DFT results

| Crystal | Space group | System | Theory | Remark | Atomic volume [Å³ per atom] |
|---|---|---|---|---|---|
| Al6Te7Se | No. 6 | pressurized to 1 GPa | r²SCAN+D3(BJ) | - | 25.6 |
| NaBaSnNbO6 | No. 216 | - | MACE-MPA-0 (machine-learned potential) | - | 13.7 |
| MoFe5 | No. 189 | - | TM | doubtful | 11.1 |
| La2Zn3Cd5 | No. 5 | - | GGA-PBEsol | - | 22.6 |
| Pt3FeNi4 | No. 25 | - | MACE-MPA-0 (machine-learned potential) | - | 13.1 |
| Ti2Ni7 | No. 69 | - | PET-OMat-S (machine-learned potential) | - | 11.9 |
| ZrMoWO8 | No. 8 | - | GGA-PBEsol | - | 16.5 |
| Hf5Al3 | No. 140 | - | GGA-PBEsol | - | 19.3 |